First-principles data

Task: estimate the LDA result for cubic Al4MgCa (F-43m).
Answer: density of electronic states g(E) within roughly 0.2 eV on either side of the Fermi level 0.440 states/eV per atom